Calculated properties

With r²SCAN, we obtain for Ga$_{2}$GeO$_{5}$ in Pnnm a hole polaron level above the VBM of 2.16 eV and a stabilisation energy of the self-trapped hole relative to the delocalised hole of 0.934 eV.
Calculations on ErTiO$_{3}$Br in C2/m with r²SCAN yield a hole polaron level above the VBM of 1.67 eV and a stabilisation energy of the self-trapped hole relative to the delocalised hole of 0.57 eV.
Calculations on Mg$_{2}$ZnO$_{3}$ in P$\bar{3}$m1 with r²SCAN yield a hole polaron level above the VBM of 1.48 eV, a stabilisation energy of the self-trapped hole relative to the delocalised hole of 0.51 eV and an energy level above the VBM of a hole self-trapped on O of 0.00 eV.
Calculations on Sc$_{4}$In$_{2}$O$_{9}$ in P$\bar{3}$c1 with r²SCAN yield a hole polaron level above the VBM of 1.37 eV and a stabilisation energy of the self-trapped hole relative to the delocalised hole of 0.406 eV.